DFT results

crystal  system  theory  remark  ΔE_removal at the most favorable site found, with any ligands drawn from the surface [eV]
Cl-terminated Si(111) surface, one Cl atop each top Si atom, after F substitution of 7.8 Cl nm⁻²  removal of one surface atom as SiF4(g), 1.15 nm² slab cell  RPBE//r²SCAN+rVV10  not checked against measurements; an upper bound  3.88